{"formula": "chalcopyrite BeSiAs2", "case": "temperature: 300, mass of: Si, mass: 72.6", "xc": "Boltzmann equation in r²SCAN, with Si's mass set to 72.6", "share of κ_lat due to interband phonon tunnelling at 300 K (r2SCAN, Boltzmann equation, mass substitution on one element) [%]": 0.29, "r2SCAN BTE 4ph share of heat-carrying phonon scattering at T = 300 K with mass substitution on one element [%]": 5.7, "κ-weighted median phonon MFP at 300 K with mass substitution on one element (Boltzmann transport, r2SCAN meta-GGA) [nm]": 497.9, "κ_ph,a (300 K, r2SCAN BTE, modified mass for one atomic species) [W/m-K]": 59.18, "b-direction κ_ph at 300 K from the Peierls–Boltzmann equation at the r²SCAN level, with one element assigned a different atomic mass [W/m-K]": 59.18, "c-axis lattice thermal conductivity at 300 K from the Boltzmann transport equation in r2SCAN with the atomic mass of one element altered [W/m-K]": 57.57}
{"formula": "Na2PbO3", "sg": "C2/c", "case": "temperature: 300, mass of: Na, mass: 6.9", "xc": "Boltzmann equation in r²SCAN, with Na's mass set to 6.9", "share of κ_lat due to interband phonon tunnelling at 300 K (r2SCAN, Boltzmann equation, mass substitution on one element) [%]": 10.36, "r2SCAN BTE 4ph share of heat-carrying phonon scattering at T = 300 K with mass substitution on one element [%]": 15.1, "κ-weighted median phonon MFP at 300 K with mass substitution on one element (Boltzmann transport, r2SCAN meta-GGA) [nm]": 33.0, "κ_ph,a (300 K, r2SCAN BTE, modified mass for one atomic species) [W/m-K]": 3.07, "b-direction κ_ph at 300 K from the Peierls–Boltzmann equation at the r²SCAN level, with one element assigned a different atomic mass [W/m-K]": 4.20, "c-axis lattice thermal conductivity at 300 K from the Boltzmann transport equation in r2SCAN with the atomic mass of one element altered [W/m-K]": 4.40}
{"formula": "Sc3AlO6", "sg": "Cmc21", "case": "temperature: 300, mass of: Sc, mass: 138.9", "xc": "Boltzmann equation in r²SCAN, with Sc's mass set to 138.9", "share of κ_lat due to interband phonon tunnelling at 300 K (r2SCAN, Boltzmann equation, mass substitution on one element) [%]": 13.48, "r2SCAN BTE 4ph share of heat-carrying phonon scattering at T = 300 K with mass substitution on one element [%]": 7.3, "κ-weighted median phonon MFP at 300 K with mass substitution on one element (Boltzmann transport, r2SCAN meta-GGA) [nm]": 25.6, "κ_ph,a (300 K, r2SCAN BTE, modified mass for one atomic species) [W/m-K]": 3.94, "b-direction κ_ph at 300 K from the Peierls–Boltzmann equation at the r²SCAN level, with one element assigned a different atomic mass [W/m-K]": 2.81, "c-axis lattice thermal conductivity at 300 K from the Boltzmann transport equation in r2SCAN with the atomic mass of one element altered [W/m-K]": 5.13}
{"formula": "CaWO4", "sg": "I41/a", "case": "temperature: 300, mass of: W, mass: 32.1", "xc": "Boltzmann equation in r²SCAN, with W's mass set to 32.1", "share of κ_lat due to interband phonon tunnelling at 300 K (r2SCAN, Boltzmann equation, mass substitution on one element) [%]": 13.43, "r2SCAN BTE 4ph share of heat-carrying phonon scattering at T = 300 K with mass substitution on one element [%]": 6.8, "κ-weighted median phonon MFP at 300 K with mass substitution on one element (Boltzmann transport, r2SCAN meta-GGA) [nm]": 7.8, "κ_ph,a (300 K, r2SCAN BTE, modified mass for one atomic species) [W/m-K]": 4.07, "b-direction κ_ph at 300 K from the Peierls–Boltzmann equation at the r²SCAN level, with one element assigned a different atomic mass [W/m-K]": 4.07, "c-axis lattice thermal conductivity at 300 K from the Boltzmann transport equation in r2SCAN with the atomic mass of one element altered [W/m-K]": 3.71}
{"formula": "MgCdTe2", "sg": "I-42d", "case": "temperature: 300, mass of: Cd, mass: 200.6", "xc": "Boltzmann equation in r²SCAN, with Cd's mass set to 200.6", "share of κ_lat due to interband phonon tunnelling at 300 K (r2SCAN, Boltzmann equation, mass substitution on one element) [%]": 1.93, "r2SCAN BTE 4ph share of heat-carrying phonon scattering at T = 300 K with mass substitution on one element [%]": 18.4, "κ-weighted median phonon MFP at 300 K with mass substitution on one element (Boltzmann transport, r2SCAN meta-GGA) [nm]": 169.8, "κ_ph,a (300 K, r2SCAN BTE, modified mass for one atomic species) [W/m-K]": 3.45, "b-direction κ_ph at 300 K from the Peierls–Boltzmann equation at the r²SCAN level, with one element assigned a different atomic mass [W/m-K]": 3.45, "c-axis lattice thermal conductivity at 300 K from the Boltzmann transport equation in r2SCAN with the atomic mass of one element altered [W/m-K]": 3.36}
{"formula": "MgAl2Te4", "sg": "I-4", "case": "temperature: 300, mass of: Al, mass: 127.6", "xc": "Boltzmann equation in r²SCAN, with Al's mass set to 127.6", "share of κ_lat due to interband phonon tunnelling at 300 K (r2SCAN, Boltzmann equation, mass substitution on one element) [%]": 0.85, "r2SCAN BTE 4ph share of heat-carrying phonon scattering at T = 300 K with mass substitution on one element [%]": 8.6, "κ-weighted median phonon MFP at 300 K with mass substitution on one element (Boltzmann transport, r2SCAN meta-GGA) [nm]": 100.1, "κ_ph,a (300 K, r2SCAN BTE, modified mass for one atomic species) [W/m-K]": 3.84, "b-direction κ_ph at 300 K from the Peierls–Boltzmann equation at the r²SCAN level, with one element assigned a different atomic mass [W/m-K]": 3.84, "c-axis lattice thermal conductivity at 300 K from the Boltzmann transport equation in r2SCAN with the atomic mass of one element altered [W/m-K]": 5.57}
{"formula": "thortveitite-type Sc2Si2O7", "case": "temperature: 300, mass of: Si, mass: 47.9", "xc": "Boltzmann equation in r²SCAN, with Si's mass set to 47.9", "share of κ_lat due to interband phonon tunnelling at 300 K (r2SCAN, Boltzmann equation, mass substitution on one element) [%]": 4.87, "r2SCAN BTE 4ph share of heat-carrying phonon scattering at T = 300 K with mass substitution on one element [%]": 15.7, "κ-weighted median phonon MFP at 300 K with mass substitution on one element (Boltzmann transport, r2SCAN meta-GGA) [nm]": 39.4, "κ_ph,a (300 K, r2SCAN BTE, modified mass for one atomic species) [W/m-K]": 9.30, "b-direction κ_ph at 300 K from the Peierls–Boltzmann equation at the r²SCAN level, with one element assigned a different atomic mass [W/m-K]": 8.73, "c-axis lattice thermal conductivity at 300 K from the Boltzmann transport equation in r2SCAN with the atomic mass of one element altered [W/m-K]": 9.93}
{"formula": "Cu2InGaS4", "sg": "I-42m", "case": "temperature: 300, mass of: Cu, mass: 107.9", "xc": "Boltzmann equation in r²SCAN, with Cu's mass set to 107.9", "share of κ_lat due to interband phonon tunnelling at 300 K (r2SCAN, Boltzmann equation, mass substitution on one element) [%]": 2.13, "r2SCAN BTE 4ph share of heat-carrying phonon scattering at T = 300 K with mass substitution on one element [%]": 15.7, "κ-weighted median phonon MFP at 300 K with mass substitution on one element (Boltzmann transport, r2SCAN meta-GGA) [nm]": 130.0, "κ_ph,a (300 K, r2SCAN BTE, modified mass for one atomic species) [W/m-K]": 6.00, "b-direction κ_ph at 300 K from the Peierls–Boltzmann equation at the r²SCAN level, with one element assigned a different atomic mass [W/m-K]": 6.00, "c-axis lattice thermal conductivity at 300 K from the Boltzmann transport equation in r2SCAN with the atomic mass of one element altered [W/m-K]": 4.65}